Relaxed structures from a DFT study of an adatom of Zn on free-standing monolayer 2H-MoS2

They can include metastable forms and reference structures, such as a clean host or a free molecule. Learned potentials proposed many of the starting structures, and made any amorphous part.

A slab (Mo36S72Zn, charge +2), relaxed in r2SCAN+rVV10:
109
Lattice="19.0338 0 0 -9.5169 16.4837 0 0 0 19" pbc="T T F"
S 0 1.837 7.315
S 3.176 1.833 7.292
S 6.345 1.835 7.266
S 9.518 1.835 7.254
S 12.69 1.835 7.267
S 15.858 1.833 7.293
S -1.591 4.568 7.284
S 1.592 4.568 7.284
S 4.762 4.576 7.266
S 7.932 4.579 7.253
S 11.102 4.579 7.253
S 14.273 4.576 7.267
S -3.174 7.322 7.257
S 0.001 7.316 7.262
S 3.175 7.323 7.258
S 6.348 7.324 7.254
S 9.517 7.325 7.253
S 12.687 7.324 7.254
S -4.762 10.073 7.257
S -1.588 10.072 7.253
S 1.589 10.072 7.253
S 4.763 10.073 7.258
S 7.934 10.072 7.267
S 11.1 10.072 7.266
S -6.356 12.821 7.284
S -3.181 12.825 7.261
S 0.001 12.823 7.253
S 3.182 12.825 7.263
S 6.357 12.821 7.285
S 9.517 12.817 7.292
S -7.926 15.565 7.315
S -4.764 15.577 7.283
S -1.587 15.571 7.257
S 1.589 15.571 7.258
S 4.766 15.577 7.285
S 7.926 15.565 7.316
Mo 0 0 8.845
Mo 6.354 0.003 8.825
Mo 9.517 0.003 8.812
Mo 12.68 0.003 8.826
Mo 4.771 2.754 8.836
Mo 7.936 2.751 8.814
Mo 11.099 2.751 8.815
Mo 14.263 2.754 8.837
Mo 0 5.494 8.833
Mo 3.18 5.501 8.826
Mo 6.351 5.496 8.815
Mo 9.517 5.494 8.81
Mo 12.684 5.496 8.815
Mo 15.854 5.501 8.826
Mo -1.587 8.241 8.813
Mo 1.588 8.241 8.813
Mo 4.762 8.24 8.813
Mo 7.932 8.236 8.815
Mo 11.102 8.236 8.815
Mo 14.273 8.24 8.812
Mo -3.173 10.988 8.812
Mo 0 10.989 8.808
Mo 3.174 10.988 8.813
Mo 6.343 10.979 8.826
Mo 9.517 10.975 8.837
Mo 12.691 10.979 8.825
Mo -4.759 13.736 8.832
Mo -1.585 13.738 8.812
Mo 1.586 13.738 8.813
Mo 4.76 13.737 8.833
Mo 3.191 0.015 8.863
Mo 15.843 0.015 8.865
Mo 1.609 2.755 8.864
Mo 17.425 2.755 8.864
Mo 7.936 13.712 8.865
Mo 11.099 13.712 8.864
S 6.367 1.836 10.381
S 9.517 1.833 10.371
S 12.668 1.836 10.382
S 0 1.883 10.419
S 3.208 1.851 10.406
S 15.827 1.851 10.406
S -1.601 4.612 10.393
S 1.602 4.611 10.393
S 4.774 4.595 10.382
S 7.937 4.582 10.371
S 11.098 4.582 10.371
S 14.261 4.595 10.382
S -3.176 7.337 10.373
S 0 7.337 10.375
S 3.177 7.337 10.373
S 6.347 7.325 10.371
S 9.517 7.319 10.371
S 12.688 7.325 10.371
S -4.75 10.064 10.373
S -1.584 10.074 10.367
S 1.584 10.074 10.367
S 4.751 10.064 10.374
S 7.925 10.052 10.382
S 11.11 10.052 10.382
S -6.323 12.791 10.393
S -3.162 12.815 10.374
S 0 12.818 10.367
S 3.163 12.815 10.376
S 6.324 12.791 10.394
S 9.518 12.781 10.406
S -7.885 15.542 10.418
S 7.886 15.542 10.419
S -4.722 15.564 10.392
S -1.574 15.566 10.373
S 1.575 15.566 10.373
S 4.723 15.565 10.394
Zn 0.002 -0.001 11.747

A slab (Mo36S72Zn, charge +2), relaxed in r2SCAN+rVV10:
109
Lattice="19.0338 0 0 -9.5169 16.4837 0 0 0 19" pbc="T T F"
S 3.17 1.842 7.223
S 6.345 1.835 7.199
S 9.518 1.835 7.199
S 12.692 1.842 7.223
S -1.586 4.569 7.23
S 1.594 4.571 7.223
S 4.761 4.58 7.203
S 7.931 4.581 7.194
S 11.102 4.58 7.203
S 14.268 4.571 7.223
S -3.174 7.317 7.206
S 0.003 7.317 7.206
S 3.176 7.323 7.199
S 6.347 7.325 7.194
S 9.516 7.325 7.194
S 12.687 7.323 7.199
S -4.761 10.071 7.194
S -1.586 10.069 7.192
S 1.59 10.071 7.194
S 4.763 10.072 7.199
S 7.931 10.071 7.203
S 11.1 10.072 7.199
S -6.353 12.823 7.205
S -3.175 12.822 7.192
S 0.004 12.822 7.192
S 3.182 12.823 7.205
S 6.355 12.817 7.223
S 9.507 12.817 7.223
S -7.938 15.572 7.23
S -4.765 15.574 7.205
S -1.586 15.572 7.194
S 1.594 15.574 7.205
S 4.767 15.572 7.23
S 0.01 1.837 7.257
S 15.852 1.837 7.257
S 7.931 15.556 7.257
Mo -3.172 10.989 8.748
Mo 0.001 10.989 8.748
Mo -1.585 13.737 8.748
Mo 3.175 0.001 8.777
Mo 6.347 0.003 8.755
Mo 9.515 0.003 8.755
Mo 12.688 0.001 8.777
Mo -1.586 2.758 8.803
Mo 1.616 2.764 8.804
Mo 4.77 2.752 8.767
Mo 7.931 2.751 8.753
Mo 11.093 2.752 8.767
Mo 14.246 2.764 8.804
Mo -3.174 5.495 8.778
Mo 0.003 5.495 8.777
Mo 3.182 5.501 8.767
Mo 6.348 5.496 8.754
Mo 9.514 5.496 8.754
Mo 12.68 5.501 8.767
Mo -1.585 8.241 8.756
Mo 1.59 8.242 8.755
Mo 4.762 8.24 8.753
Mo 7.931 8.238 8.754
Mo 11.101 8.24 8.754
Mo 14.272 8.242 8.755
Mo 3.174 10.986 8.755
Mo 6.344 10.977 8.766
Mo 9.519 10.977 8.767
Mo 12.688 10.986 8.755
Mo -7.93 13.733 8.777
Mo -4.758 13.736 8.755
Mo 1.587 13.736 8.755
Mo 4.759 13.733 8.777
Mo 7.932 13.702 8.804
Mo -9.507 16.478 8.803
Mo 6.335 16.478 8.803
S 3.212 1.833 10.334
S 6.358 1.831 10.315
S 9.505 1.831 10.315
S 12.651 1.833 10.334
S -1.585 4.607 10.344
S 1.608 4.611 10.334
S 4.774 4.587 10.32
S 7.931 4.581 10.312
S 11.089 4.587 10.32
S 14.255 4.611 10.334
S -3.175 7.34 10.318
S 0.004 7.34 10.318
S 3.179 7.337 10.315
S 6.347 7.325 10.312
S 9.515 7.325 10.312
S 12.684 7.337 10.315
S -4.755 10.075 10.309
S -1.585 10.077 10.306
S 1.584 10.075 10.309
S 4.752 10.062 10.315
S 7.931 10.056 10.32
S 11.11 10.062 10.315
S -6.333 12.81 10.318
S -3.168 12.818 10.306
S -0.003 12.818 10.306
S 3.162 12.811 10.318
S 6.327 12.786 10.334
S 9.535 12.786 10.334
S -7.906 15.554 10.343
S -4.744 15.563 10.318
S -1.585 15.565 10.309
S 1.573 15.563 10.318
S 4.735 15.553 10.343
S 0.015 1.839 10.357
S 15.848 1.839 10.358
S 7.931 15.552 10.357
Zn 17.449 0.914 11.808

A slab (Mo36S72Zn), relaxed in r2SCAN+rVV10:
109
Lattice="19.0338 0 0 -9.5169 16.4837 0 0 0 19" pbc="T T F"
S -0.004 1.83 6.598
S 3.173 1.831 6.588
S 6.345 1.832 6.588
S 9.517 1.832 6.589
S 12.689 1.831 6.591
S 15.865 1.83 6.599
S -1.587 4.573 6.598
S 1.586 4.58 6.59
S 4.759 4.579 6.589
S 7.931 4.579 6.59
S 11.102 4.578 6.591
S 14.275 4.579 6.591
S -3.173 7.323 6.59
S 0 7.323 6.589
S 3.172 7.326 6.588
S 6.344 7.325 6.59
S 9.516 7.325 6.59
S 12.688 7.325 6.589
S -4.76 10.072 6.586
S -1.586 10.072 6.585
S 1.587 10.073 6.586
S 4.758 10.073 6.588
S 7.93 10.072 6.589
S 11.102 10.072 6.588
S -6.347 12.821 6.587
S -3.173 12.821 6.584
S 0.002 12.821 6.585
S 3.175 12.822 6.589
S 6.343 12.82 6.589
S 9.517 12.82 6.588
S -7.936 15.571 6.595
S -4.761 15.569 6.588
S -1.585 15.569 6.586
S 1.589 15.57 6.59
S 4.764 15.571 6.598
S 7.931 15.572 6.597
Mo 3.172 0.001 8.147
Mo 6.345 0 8.142
Mo 9.517 0 8.144
Mo 12.69 0.001 8.149
Mo 1.589 2.749 8.143
Mo 4.759 2.747 8.144
Mo 7.931 2.747 8.145
Mo 11.102 2.747 8.147
Mo 14.272 2.749 8.145
Mo 0.001 5.494 8.148
Mo 3.173 5.495 8.145
Mo 6.345 5.494 8.146
Mo 9.516 5.494 8.147
Mo 12.688 5.495 8.147
Mo 15.86 5.494 8.149
Mo -4.759 8.242 8.143
Mo -1.587 8.241 8.143
Mo 1.586 8.242 8.143
Mo 4.758 8.242 8.145
Mo 7.93 8.241 8.145
Mo 11.102 8.241 8.145
Mo -6.345 10.989 8.142
Mo -3.173 10.989 8.139
Mo 0 10.989 8.14
Mo 3.172 10.989 8.143
Mo 6.344 10.988 8.144
Mo 9.517 10.987 8.144
Mo -7.932 13.736 8.146
Mo -4.759 13.736 8.141
Mo -1.586 13.736 8.14
Mo 1.587 13.737 8.143
Mo 4.76 13.736 8.148
Mo 7.931 13.733 8.142
Mo -0.001 0.001 8.158
Mo 15.864 0.001 8.159
Mo -1.586 2.746 8.159
S 0.009 1.836 9.708
S 3.175 1.833 9.701
S 6.345 1.83 9.7
S 9.516 1.83 9.701
S 12.687 1.833 9.704
S 15.855 1.836 9.709
S -1.586 4.583 9.71
S 1.589 4.58 9.702
S 4.759 4.579 9.7
S 7.93 4.578 9.702
S 11.102 4.579 9.702
S 14.272 4.58 9.704
S -3.173 7.328 9.7
S 0 7.328 9.7
S 3.172 7.327 9.7
S 6.344 7.326 9.701
S 9.516 7.326 9.702
S 12.689 7.327 9.701
S -4.758 10.074 9.697
S -1.587 10.075 9.696
S 1.585 10.074 9.697
S 4.757 10.073 9.7
S 7.93 10.072 9.7
S 11.103 10.073 9.699
S -6.344 12.819 9.698
S -3.172 12.82 9.695
S -0.001 12.82 9.696
S 3.171 12.82 9.7
S 6.346 12.817 9.702
S 9.516 12.817 9.7
S -7.927 15.565 9.708
S -4.757 15.566 9.698
S -1.587 15.566 9.697
S 1.585 15.567 9.701
S 4.756 15.566 9.71
S 7.932 15.559 9.708
Zn 17.445 0.903 12.416

A slab (Mo36S72Zn, charge +1, net moment 1 μB), relaxed in r2SCAN+rVV10:
109
Lattice="19.0338 0 0 -9.5169 16.4837 0 0 0 19" pbc="T T F"
S 0.004 1.827 7.111
S 3.176 1.832 7.104
S 6.346 1.832 7.1
S 9.517 1.831 7.101
S 12.688 1.831 7.106
S 15.858 1.826 7.112
S -1.586 4.574 7.104
S 1.587 4.578 7.101
S 4.76 4.578 7.1
S 7.931 4.577 7.1
S 11.102 4.577 7.101
S 14.274 4.577 7.102
S -3.173 7.326 7.101
S 0.001 7.326 7.102
S 3.174 7.326 7.102
S 6.346 7.323 7.104
S 9.516 7.323 7.104
S 12.688 7.325 7.102
S -4.762 10.076 7.104
S -1.586 10.075 7.102
S 1.59 10.076 7.106
S 4.764 10.072 7.112
S 7.931 10.068 7.113
S 11.097 10.072 7.111
S -6.346 12.826 7.111
S -3.172 12.822 7.102
S 0.001 12.823 7.104
S 3.175 12.826 7.114
S 6.343 12.819 7.127
S 9.519 12.819 7.127
S -7.926 15.57 7.113
S -4.756 15.57 7.104
S -1.585 15.569 7.101
S 1.585 15.57 7.106
S 4.756 15.569 7.116
S 7.931 15.57 7.127
Mo 0.016 0.004 8.676
Mo 3.18 0.005 8.666
Mo 6.347 0.002 8.659
Mo 9.515 0.002 8.66
Mo 12.683 0.004 8.668
Mo 15.848 0.003 8.677
Mo -1.586 2.745 8.665
Mo 4.762 2.748 8.658
Mo 7.931 2.747 8.657
Mo 11.101 2.748 8.659
Mo 14.272 2.75 8.663
Mo 1.591 2.75 8.661
Mo -3.173 5.494 8.658
Mo 0.001 5.494 8.658
Mo 3.174 5.493 8.657
Mo 6.346 5.491 8.658
Mo 9.516 5.49 8.658
Mo 12.688 5.493 8.658
Mo -4.76 8.241 8.658
Mo -1.586 8.242 8.657
Mo 1.587 8.241 8.659
Mo 4.759 8.236 8.662
Mo 7.931 8.232 8.666
Mo 11.103 8.236 8.662
Mo -3.173 10.991 8.659
Mo 0 10.991 8.66
Mo 3.174 10.99 8.666
Mo 6.35 10.974 8.677
Mo 9.512 10.974 8.676
Mo 12.687 10.99 8.664
Mo -7.92 13.748 8.676
Mo -4.754 13.739 8.662
Mo -1.586 13.738 8.659
Mo 1.582 13.739 8.664
Mo 4.749 13.746 8.678
Mo 7.931 13.736 8.671
S 0.009 1.845 10.222
S 3.18 1.839 10.218
S 6.348 1.833 10.215
S 9.515 1.833 10.215
S 12.682 1.839 10.219
S 15.855 1.845 10.223
S -1.586 4.581 10.216
S 1.589 4.583 10.215
S 4.76 4.578 10.214
S 7.931 4.575 10.215
S 11.102 4.578 10.215
S 14.273 4.583 10.216
S -3.172 7.326 10.214
S -0.001 7.326 10.214
S 3.17 7.322 10.216
S 6.343 7.315 10.219
S 9.519 7.315 10.218
S 12.691 7.322 10.215
S 7.931 10.049 10.231
S -4.757 10.072 10.216
S -1.587 10.073 10.214
S 1.584 10.072 10.217
S 4.751 10.059 10.223
S 11.11 10.059 10.222
S -6.329 12.821 10.222
S -3.168 12.821 10.216
S -0.005 12.821 10.217
S 3.157 12.82 10.224
S 6.326 12.807 10.235
S 9.537 12.809 10.233
S -7.91 15.579 10.231
S -4.748 15.571 10.218
S -1.586 15.57 10.216
S 1.577 15.571 10.221
S 4.74 15.579 10.232
S 7.933 15.59 10.234
Zn 7.932 13.733 11.9

A slab (Mo36S72Zn, charge +1, net moment 1 μB), relaxed in r2SCAN+rVV10:
109
Lattice="19.0338 0 0 -9.5169 16.4837 0 0 0 19" pbc="T T F"
S 0.005 1.834 7.088
S 3.174 1.836 7.07
S 6.346 1.832 7.062
S 9.517 1.832 7.062
S 12.689 1.836 7.07
S 15.859 1.834 7.089
S -1.586 4.575 7.076
S 1.591 4.577 7.07
S 4.761 4.58 7.063
S 7.931 4.579 7.06
S 11.102 4.579 7.063
S 14.271 4.577 7.071
S -3.174 7.322 7.066
S 0.001 7.322 7.066
S 3.174 7.326 7.062
S 6.345 7.325 7.059
S 9.516 7.325 7.06
S 12.687 7.325 7.062
S -4.76 10.072 7.062
S -1.586 10.072 7.062
S 1.587 10.073 7.062
S 4.759 10.072 7.062
S 7.931 10.07 7.062
S 11.102 10.071 7.062
S -6.348 12.821 7.065
S -3.173 12.821 7.062
S 0.002 12.821 7.062
S 3.176 12.822 7.066
S 6.348 12.817 7.069
S 9.514 12.816 7.07
S -7.934 15.569 7.075
S -4.761 15.57 7.066
S -1.585 15.569 7.062
S 1.59 15.571 7.066
S 4.764 15.57 7.076
S 7.933 15.563 7.087
Mo 3.174 0.002 8.627
Mo 6.346 0.001 8.619
Mo 9.517 0.001 8.619
Mo 12.69 0.003 8.628
Mo 4.765 2.75 8.622
Mo 7.931 2.749 8.618
Mo 11.098 2.749 8.623
Mo -1.585 2.754 8.641
Mo 1.603 2.757 8.634
Mo 14.26 2.757 8.635
Mo 0.003 5.494 8.628
Mo 3.178 5.498 8.622
Mo 6.347 5.495 8.617
Mo 9.515 5.495 8.618
Mo 12.684 5.498 8.623
Mo 15.859 5.494 8.628
Mo -1.586 8.241 8.62
Mo 1.588 8.242 8.619
Mo 4.76 8.241 8.617
Mo 7.931 8.239 8.617
Mo 11.101 8.24 8.618
Mo 14.273 8.241 8.619
Mo -3.173 10.988 8.618
Mo 0.001 10.989 8.618
Mo 3.173 10.988 8.619
Mo 6.344 10.983 8.622
Mo 9.517 10.982 8.622
Mo 12.688 10.987 8.619
Mo -4.759 13.736 8.62
Mo -1.586 13.737 8.618
Mo 1.588 13.737 8.62
Mo 4.761 13.734 8.627
Mo 7.932 13.717 8.633
Mo 11.102 13.733 8.627
Mo -9.51 16.481 8.64
Mo 6.342 16.481 8.64
S 0.009 1.835 10.195
S 3.192 1.834 10.183
S 6.351 1.832 10.176
S 9.512 1.832 10.176
S 12.672 1.834 10.184
S 15.856 1.835 10.194
S -1.586 4.593 10.19
S 1.598 4.593 10.184
S 4.766 4.583 10.177
S 7.931 4.58 10.174
S 11.096 4.582 10.178
S 14.263 4.593 10.184
S -3.175 7.331 10.178
S 0.002 7.331 10.178
S 3.176 7.33 10.176
S 6.346 7.325 10.174
S 9.515 7.325 10.174
S 12.685 7.33 10.177
S -4.759 10.073 10.175
S -1.586 10.074 10.175
S 1.586 10.074 10.175
S 4.757 10.068 10.176
S 7.931 10.065 10.177
S 11.104 10.067 10.176
S -6.341 12.816 10.177
S -3.171 12.82 10.174
S 0 12.82 10.175
S 3.17 12.817 10.178
S 6.339 12.803 10.183
S 9.524 12.802 10.183
S -7.918 15.56 10.189
S -4.753 15.567 10.177
S -1.586 15.568 10.175
S 1.582 15.567 10.178
S 4.748 15.561 10.189
S 7.932 15.559 10.194
Zn 17.45 0.909 11.941

A slab (Mo36S72Zn, charge +1, net moment 1 μB), relaxed in HSE06:
109
Lattice="18.902 0 0 -9.451 16.3696 0 0 0 19" pbc="T T F"
S 0.005 1.821 7.044
S 3.15 1.824 7.025
S 6.301 1.82 7.015
S 9.452 1.82 7.015
S 12.603 1.824 7.027
S 15.748 1.821 7.045
S -1.575 4.542 7.031
S 1.58 4.544 7.026
S 4.727 4.547 7.016
S 7.876 4.548 7.012
S 11.026 4.547 7.017
S 14.173 4.544 7.026
S -3.151 7.271 7.018
S 0.001 7.271 7.018
S 3.152 7.274 7.015
S 6.302 7.275 7.012
S 9.45 7.274 7.012
S 12.6 7.274 7.015
S -4.726 10.003 7.013
S -1.574 10.002 7.012
S 1.577 10.003 7.013
S 4.727 10.003 7.015
S 7.876 10.002 7.016
S 11.025 10.002 7.014
S -6.304 12.733 7.018
S -3.151 12.733 7.012
S 0.003 12.733 7.012
S 3.155 12.734 7.019
S 6.306 12.73 7.026
S 9.447 12.729 7.026
S -7.88 15.462 7.031
S -4.729 15.463 7.018
S -1.574 15.462 7.013
S 1.579 15.463 7.019
S 4.731 15.463 7.031
S 7.877 15.456 7.044
Mo 3.152 0.002 8.574
Mo 6.302 0.001 8.563
Mo 9.451 0.001 8.563
Mo 12.601 0.002 8.574
Mo -1.574 2.734 8.588
Mo 1.591 2.736 8.583
Mo 4.731 2.73 8.568
Mo 7.876 2.73 8.562
Mo 11.021 2.73 8.569
Mo 14.163 2.737 8.584
Mo 0.003 5.457 8.574
Mo 3.156 5.46 8.568
Mo 6.303 5.457 8.562
Mo 9.45 5.457 8.562
Mo 12.597 5.46 8.569
Mo 15.749 5.457 8.574
Mo -4.727 8.185 8.563
Mo -1.575 8.184 8.563
Mo 1.577 8.185 8.563
Mo 4.727 8.184 8.562
Mo 7.876 8.182 8.562
Mo 11.025 8.184 8.562
Mo -6.301 10.911 8.563
Mo -3.15 10.913 8.56
Mo 0.001 10.913 8.56
Mo 3.151 10.912 8.563
Mo 6.3 10.907 8.568
Mo 9.452 10.907 8.568
Mo -4.725 13.641 8.564
Mo -1.574 13.642 8.56
Mo 1.576 13.642 8.564
Mo 4.727 13.639 8.574
Mo 7.877 13.624 8.583
Mo 11.026 13.638 8.574
Mo -9.446 16.367 8.588
Mo 6.297 16.367 8.589
S 0.006 1.821 10.132
S 3.17 1.821 10.123
S 6.307 1.819 10.113
S 9.445 1.819 10.113
S 12.583 1.821 10.123
S 15.749 1.822 10.132
S 7.876 4.548 10.111
S -1.575 4.563 10.127
S 1.587 4.563 10.122
S 4.733 4.551 10.115
S 11.019 4.551 10.115
S 14.165 4.563 10.123
S -3.152 7.282 10.114
S 0.002 7.282 10.114
S 3.154 7.28 10.112
S 6.302 7.274 10.11
S 9.45 7.274 10.111
S 12.598 7.281 10.113
S -4.724 10.004 10.11
S -1.575 10.005 10.108
S 1.575 10.004 10.11
S 4.723 9.998 10.112
S 7.876 9.995 10.115
S 11.029 9.998 10.112
S -6.295 12.726 10.114
S -3.148 12.731 10.109
S -0.001 12.731 10.109
S 3.146 12.727 10.114
S 6.294 12.714 10.123
S 9.46 12.714 10.122
S -7.861 15.451 10.127
S -4.718 15.458 10.114
S -1.575 15.459 10.11
S 1.569 15.458 10.115
S 4.712 15.452 10.127
S 7.877 15.454 10.132
Zn 17.328 0.909 11.988

A slab (Mo36S72Zn), relaxed in HSE06:
109
Lattice="18.902 0 0 -9.451 16.3696 0 0 0 19" pbc="T T F"
S 0 1.817 6.223
S 3.15 1.819 6.221
S 6.301 1.819 6.219
S 9.451 1.819 6.219
S 12.602 1.819 6.219
S 15.752 1.819 6.221
S -1.575 4.547 6.22
S 1.575 4.547 6.22
S 4.726 4.547 6.219
S 7.876 4.547 6.219
S 11.026 4.547 6.219
S 14.177 4.547 6.219
S -3.15 7.275 6.219
S 0 7.275 6.22
S 3.15 7.275 6.219
S 6.301 7.276 6.219
S 9.451 7.276 6.219
S 12.602 7.276 6.219
S -4.725 10.004 6.219
S -1.575 10.004 6.219
S 1.575 10.004 6.219
S 4.726 10.004 6.219
S 7.876 10.004 6.219
S 11.026 10.004 6.219
S -6.301 12.733 6.22
S -3.15 12.732 6.22
S 0 12.732 6.219
S 3.151 12.732 6.22
S 6.301 12.733 6.22
S 9.451 12.733 6.221
S -7.877 15.461 6.223
S -4.726 15.461 6.22
S -1.575 15.46 6.219
S 1.576 15.46 6.219
S 4.726 15.461 6.22
S 7.877 15.461 6.223
Mo 0 0 7.773
Mo 3.151 0.001 7.768
Mo 6.301 0 7.767
Mo 9.451 0 7.767
Mo 12.601 0 7.767
Mo 15.752 0.001 7.768
Mo -1.575 2.728 7.769
Mo 1.576 2.728 7.769
Mo 4.726 2.729 7.767
Mo 7.876 2.729 7.767
Mo 11.026 2.729 7.767
Mo 14.176 2.729 7.767
Mo -3.15 5.457 7.767
Mo 0 5.457 7.768
Mo 3.151 5.457 7.767
Mo 6.301 5.457 7.767
Mo 9.451 5.457 7.767
Mo 12.601 5.457 7.767
Mo -4.725 8.185 7.767
Mo -1.575 8.185 7.767
Mo 1.575 8.185 7.767
Mo 4.726 8.185 7.767
Mo 7.876 8.185 7.767
Mo 11.026 8.185 7.767
Mo -6.3 10.913 7.767
Mo -3.15 10.913 7.767
Mo 0 10.913 7.767
Mo 3.151 10.913 7.767
Mo 6.301 10.913 7.767
Mo 9.451 10.913 7.767
Mo -7.876 13.641 7.769
Mo -4.725 13.642 7.768
Mo -1.575 13.642 7.767
Mo 1.575 13.642 7.767
Mo 4.726 13.642 7.768
Mo 7.876 13.641 7.769
S 0 1.821 9.318
S 3.152 1.82 9.316
S 6.301 1.819 9.315
S 9.451 1.819 9.314
S 12.601 1.819 9.315
S 15.751 1.82 9.316
S -1.575 4.548 9.316
S 1.576 4.548 9.316
S 4.726 4.548 9.315
S 7.876 4.547 9.314
S 11.026 4.547 9.314
S 14.176 4.548 9.315
S -3.15 7.276 9.315
S 0 7.276 9.315
S 3.151 7.276 9.315
S 6.301 7.276 9.314
S 9.451 7.275 9.314
S 12.601 7.276 9.314
S -4.725 10.004 9.315
S -1.575 10.004 9.315
S 1.575 10.004 9.315
S 4.726 10.004 9.315
S 7.876 10.003 9.315
S 11.026 10.003 9.315
S -6.3 12.732 9.316
S -3.15 12.732 9.315
S 0 12.732 9.315
S 3.15 12.732 9.315
S 6.3 12.732 9.316
S 9.451 12.731 9.316
S -7.874 15.459 9.318
S -4.724 15.46 9.315
S -1.575 15.46 9.315
S 1.575 15.46 9.315
S 4.725 15.46 9.315
S 7.874 15.459 9.318
Zn 9.461 16.329 12.781

A slab (Mo36S72Zn), relaxed in HSE06:
109
Lattice="18.902 0 0 -9.451 16.3696 0 0 0 19" pbc="T T F"
S -0.001 1.818 6.186
S 3.15 1.819 6.184
S 6.301 1.819 6.183
S 9.451 1.819 6.183
S 12.602 1.819 6.184
S 15.753 1.818 6.186
S -1.575 4.546 6.186
S 1.575 4.547 6.184
S 4.726 4.547 6.183
S 7.876 4.547 6.183
S 11.026 4.547 6.183
S 14.177 4.547 6.184
S -3.15 7.275 6.184
S 0 7.275 6.184
S 3.15 7.275 6.183
S 6.301 7.275 6.183
S 9.451 7.275 6.183
S 12.602 7.275 6.183
S -4.725 10.004 6.184
S -1.575 10.004 6.184
S 1.575 10.004 6.184
S 4.726 10.004 6.183
S 7.876 10.004 6.183
S 11.027 10.004 6.183
S -6.301 12.732 6.184
S -3.15 12.732 6.184
S 0 12.732 6.184
S 3.151 12.732 6.184
S 6.301 12.732 6.184
S 9.451 12.732 6.184
S -7.877 15.461 6.186
S -4.726 15.46 6.184
S -1.575 15.46 6.184
S 1.576 15.46 6.184
S 4.727 15.461 6.186
S 7.876 15.461 6.186
Mo 0 0 7.735
Mo 3.151 0 7.732
Mo 6.301 0 7.731
Mo 9.451 0 7.731
Mo 12.602 0 7.732
Mo 15.752 0 7.735
Mo -1.575 2.728 7.735
Mo 1.576 2.729 7.731
Mo 4.726 2.728 7.731
Mo 7.876 2.728 7.731
Mo 11.026 2.728 7.731
Mo 14.176 2.729 7.731
Mo -3.15 5.456 7.732
Mo 0 5.456 7.732
Mo 3.151 5.457 7.731
Mo 6.301 5.457 7.731
Mo 9.451 5.457 7.731
Mo 12.601 5.457 7.731
Mo -4.725 8.185 7.731
Mo -1.575 8.185 7.732
Mo 1.575 8.185 7.731
Mo 4.726 8.185 7.731
Mo 7.876 8.185 7.731
Mo 11.026 8.185 7.731
Mo -6.3 10.913 7.731
Mo -3.15 10.913 7.732
Mo 0 10.913 7.732
Mo 3.151 10.913 7.731
Mo 6.301 10.913 7.731
Mo 9.451 10.913 7.731
Mo -7.876 13.641 7.732
Mo -4.725 13.641 7.732
Mo -1.575 13.641 7.732
Mo 1.575 13.641 7.732
Mo 4.726 13.641 7.732
Mo 7.876 13.641 7.731
S 0.002 1.82 9.281
S 3.151 1.819 9.279
S 6.301 1.819 9.279
S 9.451 1.819 9.279
S 12.601 1.819 9.279
S 15.75 1.82 9.281
S -1.575 4.548 9.281
S 1.576 4.547 9.279
S 4.726 4.547 9.279
S 7.876 4.547 9.278
S 11.026 4.547 9.279
S 14.176 4.547 9.279
S -3.15 7.276 9.279
S 0 7.276 9.279
S 3.151 7.275 9.279
S 6.301 7.275 9.278
S 9.451 7.275 9.278
S 12.601 7.275 9.279
S -4.725 10.004 9.279
S -1.575 10.004 9.279
S 1.575 10.004 9.279
S 4.726 10.003 9.279
S 7.876 10.003 9.279
S 11.026 10.003 9.279
S -6.3 12.732 9.279
S -3.15 12.732 9.279
S 0 12.732 9.279
S 3.15 12.732 9.279
S 6.301 12.731 9.279
S 9.451 12.731 9.279
S -7.875 15.46 9.281
S -4.725 15.46 9.279
S -1.575 15.46 9.279
S 1.575 15.46 9.279
S 4.725 15.46 9.281
S 7.876 15.458 9.281
Zn 17.33 0.898 12.817
